{"compound": "tetragonal ordered ZnTe0.5Se0.5", "space_group": "#115", "method": "r2SCAN+rVV10", "elastic stiffness C11 [GPa]": 103, "elastic stiffness C12 [GPa]": 27.4, "elastic stiffness C13 [GPa]": 47.6, "elastic stiffness C33 [GPa]": 81.0, "elastic stiffness C44 [GPa]": 36.5, "elastic stiffness C66 [GPa]": 17.2}
{"compound": "monoclinic SiSeS", "space_group": "#14", "method": "GW (G0W0 from r2SCAN)", "calculated minimum vertical gap between the valence and conduction bands [eV]": 4.50, "Z factor at the valence band edge": 0.78, "spectral weight of the quasiparticle peak at the CBM": 0.81, "calculated band gap including spin-orbit coupling [eV]": 4.45, "calculated Eg^dir (with SOC) [eV]": 4.50}
{"compound": "tetragonal SmRh2Ge2", "space_group": "#139", "method": "r²SCAN", "reflectance at 450 nm [%]": 42, "reflectance at 550 nm [%]": 46, "reflectance at 633 nm [%]": 52, "reflectance at 650 nm [%]": 53}
{"compound": "tetragonal Rb2AuBr5", "space_group": "#107", "method": "r2SCAN+rVV10 shifted to the HSE06 gap", "real part of the refractive index at 589 nm with the electric field perpendicular to c": 1.34, "refractive index at 589 nm for light polarized along c": 1.91}
{"compound": "Pb4SnF10", "space_group": "R-3m", "method": "r2SCAN shifted to the HSE06 gap", "direct absorption edge (α = 1 μm⁻¹) [eV]": 4.67, "calculated optical absorption onset relative to Eg [eV]": 0.15, "direct absorption edge (α = 10 μm⁻¹) [eV]": 5.19, "direct absorption coefficient at 589 nm [per μm]": 0.00, "maximum theoretical PV efficiency for a 0.5-micrometer-thick absorber (direct absorption only) [%]": 0.0}
{"compound": "monoclinic Eu2ScMoO6", "space_group": "#14", "method": "r2SCAN+U", "ωp [eV]": 0.31, "rms electron group velocity at EF [×10⁵ m/s]": 0.19, "ρ0 × λ [×10⁻¹⁶ Ω m²]": 112, "minimum unscreened plasma frequency [eV]": 0.27, "largest principal value of ωp [eV]": 0.37, "ρ0λ along the best axis [×10⁻¹⁶ Ω m²]": 79.2}
{"compound": "tetragonal Nb2Ir2Au", "space_group": "#127", "method": "r²SCAN", "ε2 at 0.5 eV excluding the intraband (Drude) term": 72, "ε2 at 0.75 eV excluding the intraband (Drude) term": 50, "ε2 at 1 eV excluding the intraband (Drude) term": 32, "ε2 at 1.25 eV excluding the intraband (Drude) term": 24, "ε2 at 1.5 eV excluding the intraband (Drude) term": 21, "ε2 at 2 eV excluding the intraband (Drude) term": 23}
{"compound": "CoSnSb", "space_group": "F-43m", "method": "r²SCAN", "Fermi-level DOS projected onto Co 3d orbitals (per eV per Co atom)": 0.85, "Fermi-level DOS projected onto Sn 5s orbitals (per eV per Sn atom)": 0.14, "Fermi-level DOS projected onto Sn 5p orbitals (per eV per Sn atom)": 0.16, "Fermi-level DOS projected onto Sb 5s orbitals (per eV per Sb atom)": 0.095, "Fermi-level DOS projected onto Sb 5p orbitals (per eV per Sb atom)": 0.21}
{"compound": "orthorhombic Fr3InP2", "space_group": "#72", "method": "r2SCAN+rVV10", "⟨V_Bader⟩(Fr) [Å³]": 44.6, "⟨V_Bader⟩(In) [Å³]": 21.1, "⟨V_Bader⟩(P) [Å³]": 39.4}
{"compound": "rhombohedral Rb3Ac3UTe8", "space_group": "#166", "method": "r2SCAN+rVV10", "⟨V_Bader⟩(Rb) [Å³]": 30.6, "⟨V_Bader⟩(Ac) [Å³]": 27.9, "⟨V_Bader⟩(U) [Å³]": 23.4, "⟨V_Bader⟩(Te) [Å³]": 54.7}
{"compound": "stannite Cu2CdSiTe4", "space_group": "#121", "experiment": "density = 5.86 g/cm³ (stannite, 300 K, X-ray)", "method": "r2SCAN+rVV10", "modulus of elasticity in shear [GPa]": 23.7, "E-modulus [GPa]": 62.4, "Poisson's ratio": 0.32, "ρ [g cm⁻³]": 5.86, "modulus of hydrostatic compression [GPa]": 56.7, "elastic anisotropy index Aᵁ": 0.82}
{"compound": "tetragonal TiCrRh6", "space_group": "#123", "method": "r²SCAN", "d ln M/d ln V": 1.72, "modulus of hydrostatic compression [GPa]": 242}
{"compound": "trigonal K6Tl3Cl14", "space_group": "#143", "method": "r2SCAN+rVV10 shifted to the HSE06 gap", "real part of the refractive index at 589 nm with the electric field perpendicular to c": 1.85, "refractive index at 589 nm for light polarized along c": 1.86}
{"compound": "tetragonal CaPd4Ag2", "space_group": "#139", "method": "r²SCAN", "reflectance at 450 nm [%]": 44, "reflectance at 550 nm [%]": 48, "reflectance at 633 nm [%]": 50, "reflectance at 650 nm [%]": 50}
{"compound": "monoclinic Ba3(SeO3)2Br2", "space_group": "#15", "method": "r²SCAN", "per-atom electron population of the occupied O(2p) states": 5.1, "VBM-referenced center of mass of the occupied O 2p partial DOS [eV]": -2.33}
{"compound": "hexagonal CaRh6SbAs3", "space_group": "#187", "method": "r²SCAN", "lightness (L*)": 77, "a* value": -3, "yellowness (b*)": 2, "chroma C*": 4}